Computed values

At the HSE06 level, Mg on Al's site next to N on O's site in α-Al2O3 (R-3c) shows an Eb (neutral pair from neutral constituents, isolated defects minus complex) of 1.26 eV. According to HSE06, the (001) surface plane of weberite-type TaLa3O7 (Cmcm, No. 63) (outermost layer La2O3, subsurface 2 O, from the bulk band edges) has an electron affinity of -0.38 eV. At the HSE06 level, the (100) surface of BaCu2Ge2O7 (Pnma) (ending in O over BaGe2, 2 O and 4 O, from the bulk band edges) shows an electron affinity of 2.19 eV. At the r²SCAN with HSE06 band edges level, La on Ca's site in Ca4Al6O13 (I-43m) (in the growth that favours it most) (remark: further charges may be stable) shows a defect formation energy at the valence band maximum (q = +1) of -4.01 eV.